Computed values

Fe6Co2Pd3Ni [P4mm, tetragonal], Cu_{Co} (site 2 of 2), 25% Cu doping; DFT (PBEsol); unit-cell edge length a: 2.630 Å; c-axis length: 20.97 Å; mean dopant–neighbour distance over the 13 closest atoms: 2.576 Å; atomic volume change ΔΩ/Ω_0: -0.164 %
La2RuZn3 [R-3m, rhombohedral], neutral V_{Zn}, 24-atom supercell, elemental reference states; BEEF-vdW (remark: doubtful: it includes the strain energy of another functional's geometry); ΔE_f: 1.38 eV